When an O atom (neighbours Zn at 1.90 Å (which has 4 O), Zn at 1.94 Å (4 O), In at 2.08 Å (4 O); 3.11 Å from the defect) at an O vacancy (charge +1; the missing O was bonded to 3 In; nearest metals In at 2.1 Å, In at 2.2 Å, In at 2.6 Å, In at 3.3 Å and Zn at 3.5 Å) in amorphous In-Ga-Zn oxide (In:Ga:Zn = 2:1:2) is calculated with LAK on r2SCAN geometries (remark: not checked against measurements; a learned potential made the glass; this form is never the stable one in HSE06), the isotropic ¹⁷O hyperfine coupling is -48.9 MHz, the principal ¹⁷O hyperfine value (smallest in size) is -39.4 MHz, the principal ¹⁷O hyperfine value (middle in size) is -39.6 MHz and the principal ¹⁷O hyperfine value (largest in size) is -67.7 MHz. When an O atom (neighbours In at 2.05 Å (which has 3 O), In at 2.14 Å (5 O), In at 2.18 Å (6 O); 3.24 Å from the defect) at an O vacancy (charge +1; the missing O was bonded to 2 In and 2 Zn; nearest metals In at 1.9 Å, Zn at 2.1 Å, In at 2.4 Å, Zn at 2.5 Å and Zn at 3.5 Å) in a-InGaZnO (In:Ga:Zn = 2:1:3) is calculated with LAK on r2SCAN geometries (remark: not checked against measurements; a learned potential made the glass; this form is never the stable one in HSE06), the isotropic ¹⁷O hyperfine coupling is -39.4 MHz, the principal ¹⁷O hyperfine value (smallest in size) is -28.8 MHz, the principal ¹⁷O hyperfine value (middle in size) is -28.9 MHz and the principal ¹⁷O hyperfine value (largest in size) is -60.5 MHz. When an O atom (neighbours Ga at 1.87 Å (which has 3 O), In at 2.12 Å (6 O), In at 2.21 Å (6 O); 3.26 Å from the defect) at an O vacancy holding one H (charge 0; as H on metal; the missing O was bonded to 2 Ga and 1 Zn; nearest metals Zn at 1.8 Å, Ga at 1.9 Å, Ga at 1.9 Å, Zn at 3.2 Å and In at 3.3 Å) in InGaZnO$_{4}$ in the amorphous state is calculated with LAK on r2SCAN geometries (remark: not checked against measurements; a learned potential made the glass; it may ionize in a larger cell; this form is never the stable one in HSE06), the isotropic ¹⁷O hyperfine coupling is -56.1 MHz, the principal ¹⁷O hyperfine value (smallest in size) is -49.7 MHz, the principal ¹⁷O hyperfine value (middle in size) is -50.0 MHz and the principal ¹⁷O hyperfine value (largest in size) is -68.6 MHz. When an O atom (neighbours Ga at 1.86 Å (which has 4 O), Ga at 1.95 Å (4 O), Ga at 2.02 Å (4 O); 2.91 Å from the defect) at an O vacancy (charge +1; the missing O was bonded to 2 Ga and 1 Zn; nearest metals Ga at 1.8 Å, Ga at 2.1 Å, Zn at 2.4 Å, Ga at 2.8 Å and Ga at 3.2 Å) in amorphous gallium zinc oxide with an atomic Ga:Zn ratio of 5:1 is calculated with LAK on r2SCAN geometries (remark: not checked against measurements; a learned potential made the glass; this form is never the stable one in HSE06), the isotropic ¹⁷O hyperfine coupling is -142 MHz, the principal ¹⁷O hyperfine value (smallest in size) is -134 MHz, the principal ¹⁷O hyperfine value (middle in size) is -135 MHz and the principal ¹⁷O hyperfine value (largest in size) is -158 MHz.